Computed values

Q: What does PBE0-D3(BJ)/SMD//B3LYP-D4 with 12 explicit outer waters give for the aqueous equilibrium [SiF3(OH)2]⁻ + H2O ⇌ [SiF3(OH)3]²⁻ + H⁺ (remark: the same calculation in ωB97M-V/SMD missed its lab check; the method's mean absolute error on like measurements is 2.2 log units)?
A: The dissociation constant (pKa, 25 °C) is 12.4.

Q: What does PBE0-D3(BJ)//ωB97X-D3(BJ) give for the gas-phase dissociative electron attachment e⁻ + GeF2Br → GeFBr + F⁻ (remark: not checked against measurements)?
A: The reaction threshold energy from thermochemistry at 0 K is -0.13 eV.

Q: What does CCSD(T)//ωB97X-D3(BJ) give for gaseous BH(NMe2)2 (name: bis(dimethylamino)borane) (remark: not checked against measurements)?
A: The adiabatic IE is 7.73 eV.

Task: estimate the PBEsol result for the Ag impurity on the (0001) surface of hexagonal ruthenium (#194) (unreconstructed, with the B step (close-packed, with a triangular microfacet), on the vicinal (01-19) surface with terraces 10.5 Å wide on average, between A and B steps in turn, one Ag per 8.1 Å of step, with Ag as an adatom on the terrace, in an fcc hollow) (remark: converged only to about 0.04 eV).
Answer: ΔΦ relative to the clean surface -0.25 eV